DFT results

According to r2SCAN, SrHfO3 [Pnma] has a phononic thermal conductivity κ_ph parallel to the crystallographic a axis at 600 K from the BTE at the r2SCAN level of 2.47 W/(m K), a lattice thermal conductivity along the b axis at 600 K (BTE, r2SCAN) of 2.50 W/(m K), a κ_L,c(600 K) from DFT (r2SCAN) + phonon BTE of 2.45 W/(m K), a thermal-conductivity-weighted median phonon mean free path at 600 K from r2SCAN BTE calculations of 5.9 nm, an isotopically pure average lattice thermal conductivity at 600 K (r2SCAN, BTE) of 2.48 W/(m K) and a 4ph scattering rate Γ_4ph normalised by the total rate for heat-carrying modes at 600 K (BTE with r2SCAN force constants) of 18.0 %. At the r2SCAN level, ZrSi2O6 [C2/c] shows a phononic thermal conductivity κ_ph parallel to the crystallographic a axis at 600 K from the BTE at the r2SCAN level of 3.83 W/(m K), a lattice thermal conductivity along the b axis at 600 K (BTE, r2SCAN) of 3.77 W/(m K), a κ_L,c(600 K) from DFT (r2SCAN) + phonon BTE of 5.98 W/(m K), a thermal-conductivity-weighted median phonon mean free path at 600 K from r2SCAN BTE calculations of 12.3 nm, an isotopically pure average lattice thermal conductivity at 600 K (r2SCAN, BTE) of 4.45 W/(m K) and a 4ph scattering rate Γ_4ph normalised by the total rate for heat-carrying modes at 600 K (BTE with r2SCAN force constants) of 22.8 %. According to r2SCAN, Zr₃GeO₈ [I4̄2m] has a phononic thermal conductivity κ_ph parallel to the crystallographic a axis at 600 K from the BTE at the r2SCAN level of 2.79 W/(m K), a lattice thermal conductivity along the b axis at 600 K (BTE, r2SCAN) of 2.79 W/(m K), a κ_L,c(600 K) from DFT (r2SCAN) + phonon BTE of 2.34 W/(m K), a thermal-conductivity-weighted median phonon mean free path at 600 K from r2SCAN BTE calculations of 3.8 nm, an isotopically pure average lattice thermal conductivity at 600 K (r2SCAN, BTE) of 2.64 W/(m K) and a 4ph scattering rate Γ_4ph normalised by the total rate for heat-carrying modes at 600 K (BTE with r2SCAN force constants) of 15.4 %. At the r2SCAN level, SrSm₂O₄ [Fd3̄m] shows a phononic thermal conductivity κ_ph parallel to the crystallographic a axis at 600 K from the BTE at the r2SCAN level of 5.58 W/(m K), a lattice thermal conductivity along the b axis at 600 K (BTE, r2SCAN) of 5.58 W/(m K), a κ_L,c(600 K) from DFT (r2SCAN) + phonon BTE of 5.58 W/(m K), a thermal-conductivity-weighted median phonon mean free path at 600 K from r2SCAN BTE calculations of 60.0 nm, an isotopically pure average lattice thermal conductivity at 600 K (r2SCAN, BTE) of 5.63 W/(m K) and a 4ph scattering rate Γ_4ph normalised by the total rate for heat-carrying modes at 600 K (BTE with r2SCAN force constants) of 8.2 %.